DFT results

Compound & Symmetry & System & Functional & Ideal shear strength [GPa] & Shear strain corresponding to the ideal shear strength [%] \\
\hline
ordered ScHf$_{0.75}$Zr$_{0.25}$Fe$_4$ & P$\bar{4}$3m, #215 & plane: (1 1 1), along: 1 1 -2 & r2SCAN meta-GGA & 12.5 & 41 \\
Sr$_4$Sb$_6$O$_{19}$ & I23, #197 & plane: (1 1 0), along: 1 -1 1 & r²SCAN+rVV10 & 12.3 & 25 \\